| formula | space group | method | result |
|---|---|---|---|
| CaY2Co | Pnma | r2SCAN meta-GGA | formation energy 0.09 eV atom⁻¹ |
| Hf6C2N5 (0001) | P-3m1 | r2SCAN meta-GGA | workfunction 7.33 eV |